First-principles data

[r²SCAN+SOC] orthorhombic Cu2CdSnS2Te2 in Fmm2: V/N = 25.5 Å³/atom
[HISS] rhombohedral Ti3Mo2 in R-3m: density of states N(E) averaged over approximately EF ± 0.2 eV = 0.579 states/eV per atom, Voigt–Reuss–Hill shear modulus = 71.53 GPa, VRH Young's modulus = 189.3 GPa, elastic tensor component C11 = 273.7 GPa, elastic tensor component C12 = 157.3 GPa, elastic tensor component C13 = 102.0 GPa
[DFT-HSE06] trigonal InGa5P6 in P3m1: formation energy per atom = -0.46 eV atom⁻¹
[rVV10] trigonal HfZrPtS6 in P3m1: V/N = 21.7 Å³/atom